DFT-r2SCAN gives Ti₅S₄ (titanium sulfide) in #87 (remark: without LO-TO splitting) a highest zone-center phonon of 384 cm-1.

HSE06+D3 gives tetragonal CHN in I4mm (at 4.5 GPa) (remark: without LO-TO splitting) a highest zone-center phonon of 3180 cm-1.

DFT-PBEsol gives the Mo-Ir-Rh-Al compound Mo₃IrRhAl₃ in #156 (remark: without LO-TO splitting) a highest zone-center phonon of 384 cm-1.

DFT-r2SCAN gives Mg₂Si₂PSbAs₂ in #5 (+3% biaxial strain in (001), no Poisson relaxation) (remark: without LO-TO splitting) a highest zone-center phonon of 406 cm-1.

MACE-MPA-0 (machine-learned potential) predicts that the Ni-Au-Ag compound NiAuAg₂ in #160 (remark: without LO-TO splitting) has a highest zone-center phonon of 194 cm-1.

DFT-r2SCAN predicts that the Nb-In compound Nb₅In₃ in #65 (remark: without LO-TO splitting) has a highest zone-center phonon of 240 cm-1.

r2SCAN+D4 gives ThOHCl in #166 (remark: without LO-TO splitting) a highest zone-center phonon of 1322 cm-1.

PET-OMAD-S (machine-learned potential) predicts that the Hf-Ti-Zn-In compound HfTiZnIn in #99 (+1.2% (001) biaxial strain) (remark: without LO-TO splitting) has a highest zone-center phonon of 229 cm-1.